Computed values

Within PBEsol, BaAl2Ga2 (space group I4/mmm) is found to have a c-axis resistivity–mean free path product of 39.59 10⁻¹⁶ Ω m². MoRu5 (space group P-62m) was studied in PBEsol, where its c-axis resistivity–mean free path product equals 8.462 10⁻¹⁶ Ω m². Within PBEsol, Pd3AuInSn (space group P3m1) is found to have a c-axis resistivity–mean free path product of 10.86 10⁻¹⁶ Ω m². NiRu2Al3 (space group P-3m1) was studied in r2SCAN, where its c-axis resistivity–mean free path product equals 15.87 10⁻¹⁶ Ω m².